Simulation summary

ωB97M-V//ωB97X-D3(BJ) run on protonolysis reaction MoI4(g) + HCOOH(g) → Mo(HCOO)I3(g) + HI(g) (remark: this method missed its lab check on transition metals' reaction enthalpies) finished: enthalpy change of the reaction at 298 K = 20.8 kJ mol⁻¹, Gibbs free energy of reaction at 100 °C and 1 bar = 23.1 kJ mol⁻¹, Gibbs free energy of reaction at 200 °C and 1 bar = 23.2 kJ mol⁻¹, Gibbs free energy of reaction at 300 °C and 1 bar = 23.0 kJ mol⁻¹, Gibbs free energy of reaction at 400 °C and 1 bar = 22.6 kJ mol⁻¹
ωB97M-V//ωB97X-D3(BJ) run on formation of Al(GeH2CH3)(CH3)Cl from Al(CH3)2Cl and GeH2 via gas-phase insertion finished: enthalpy change of the reaction at 298 K = -151.9 kJ mol⁻¹, Gibbs free energy of reaction at 100 °C and 1 bar = -94.2 kJ mol⁻¹, Gibbs free energy of reaction at 200 °C and 1 bar = -78.3 kJ mol⁻¹, Gibbs free energy of reaction at 300 °C and 1 bar = -62.4 kJ mol⁻¹, Gibbs free energy of reaction at 400 °C and 1 bar = -46.7 kJ mol⁻¹
PW6B95-D3(BJ)//ωB97X-D3(BJ) run on gas-phase ligand exchange between PtH(CH3)(CO)2 and SiH4 to form PtH2(CO)2 and SiH3CH3 (remark: not checked against measurements) finished: enthalpy change of the reaction at 298 K = -48.0 kJ mol⁻¹
r²SCAN-D4//ωB97X-D3(BJ) run on protonolysis reaction Ga(CH3O)2F(g) + CH3OH(g) → Ga(CH3O)3(g) + HF(g) finished: enthalpy change of the reaction at 298 K = 31.1 kJ mol⁻¹
r²SCAN-D4//ωB97X-D3(BJ) run on protonolysis reaction TaCl4F(g) + HF(g) → TaCl3F2(g) + HCl(g) (remark: the same calculation in ωB97M-V missed its lab check on transition metals' reaction enthalpies) finished: enthalpy change of the reaction at 298 K = -41.0 kJ mol⁻¹
ωB97M-V//ωB97X-D3(BJ) run on gas-phase ligand exchange Sc(N(CH3)2)3 + SiH2Cl2 → Sc(N(CH3)2)2Cl + SiH2ClN(CH3)2 (remark: not checked against measurements) finished: enthalpy change of the reaction at 298 K = -109.1 kJ mol⁻¹, Gibbs free energy of reaction at 100 °C and 1 bar = -113.1 kJ mol⁻¹, Gibbs free energy of reaction at 200 °C and 1 bar = -114.1 kJ mol⁻¹, Gibbs free energy of reaction at 300 °C and 1 bar = -115.0 kJ mol⁻¹, Gibbs free energy of reaction at 400 °C and 1 bar = -115.9 kJ mol⁻¹
PW6B95-D3(BJ)//ωB97X-D3(BJ) run on protonolysis reaction BCl(OCH3)2(g) + CH3OH(g) → B(OCH3)3(g) + HCl(g) finished: enthalpy change of the reaction at 298 K = -43.1 kJ mol⁻¹
ωB97M-V//ωB97X-D3(BJ) run on gas-phase insertion MoH2(EtCp)2 + SiF2 → MoH(SiHF2)(EtCp)2 (remark: this method missed its lab check on transition metals' reaction enthalpies) finished: enthalpy change of the reaction at 298 K = -194.1 kJ mol⁻¹, Gibbs free energy of reaction at 100 °C and 1 bar = -123.1 kJ mol⁻¹, Gibbs free energy of reaction at 200 °C and 1 bar = -103.7 kJ mol⁻¹, Gibbs free energy of reaction at 300 °C and 1 bar = -84.5 kJ mol⁻¹, Gibbs free energy of reaction at 400 °C and 1 bar = -65.3 kJ mol⁻¹
ωB97M-V//ωB97X-D3(BJ) run on gas-phase reaction WF6 + Si(OH)(OSiH3)3 → W(OH)F5 + SiF(OSiH3)3, second reactant: a molecular model of a lone silanol; surface modeled: silica (remark: not checked against measurements) finished: enthalpy change of the reaction at 298 K = -21.4 kJ mol⁻¹, Gibbs free energy of reaction at 100 °C and 1 bar = -28.5 kJ mol⁻¹, Gibbs free energy of reaction at 200 °C and 1 bar = -30.3 kJ mol⁻¹, Gibbs free energy of reaction at 300 °C and 1 bar = -32.2 kJ mol⁻¹, Gibbs free energy of reaction at 400 °C and 1 bar = -34.0 kJ mol⁻¹
PBE0-D3(BJ)//ωB97X-D3(BJ) run on the gas-phase protolysis MnCp2 + CH3SH → Mn(CH3S)Cp + CpH (remark: the same calculation in ωB97M-V missed its lab check on transition metals' reaction enthalpies; a ground state's spin is unsure) finished: enthalpy change of the reaction at 298 K = 16.5 kJ mol⁻¹
CCSD(T)//ωB97X-D3(BJ) run on the gas-phase protolysis SiH(CH3)3 + HBr → SiBr(CH3)3 + H2 finished: enthalpy change of the reaction at 298 K = -98.2 kJ mol⁻¹
PW6B95-D3(BJ)//ωB97X-D3(BJ) run on the gas-phase protolysis RuHCl(CO)3 + H2 → RuH2(CO)3 + HCl (remark: the same calculation in ωB97M-V missed its lab check on transition metals' reaction enthalpies) finished: enthalpy change of the reaction at 298 K = 84.2 kJ mol⁻¹